BiMnAl2O6 in R3 / PBE+U / ΔHf: -2.5 eV per atom